compound	symmetry	system	functional	remark	⁶⁷Zn Fermi contact parameter a [MHz]	Zn-67 anisotropic HFCC A_dip (A∥ = A_iso + 2A_dip) [MHz]
wurtzite ZnO	P63mc	Mn on Zn's site, charge +1, spin 2, about Cs symmetry, nucleus: Zn with 4 O at 1.95 to 2.00 Å, 3.32 Å from the atom with the most spin, mean of 2 alike	DD-PBE0 on HSE06 geometries	the isotropic part lacks core polarization	1.91	0.21
InGaZnO4	P2/m, monoclinic	pair made of a W atom occupying an In lattice site and the Ga vacancy, Ga and Zn ordered in rows, charge +1, spin 1/2, on the In site with 6 O at a mean 2.19 Å, about C1 symmetry, nucleus: Zn with 4 O at 1.95 to 2.00 Å, 1.96 Å from the atom with the most spin	r2SCAN on HSE06 geometries	not fully relaxed; the isotropic part lacks core polarization	-20.4	-2.85